DFT results

Task: estimate the dielectric-dependent range-separated hybrid r²SCAN result for Mo on Pt's site in free-standing monolayer 1T-PtSe2.
Answer: most stable charge with Fermi level in mid gap 0.00 e, highest stable charge 1 e and lowest stable charge -1 e

Q: What does DFT-r2SCAN give for HfO₂:Al (Pca2₁, 6.25% cation-site substitution, 1.56% of O sites vacant for charge balance) ((001) film, εxx = εyy = -2%, single SQS cell (Hf₃₀Al₂O₆₃)) (remark: not checked against measurements)?
A: The lattice constant a is 5.139 Å, the lattice constant b is 4.910 Å and the lattice constant c is 5.106 Å.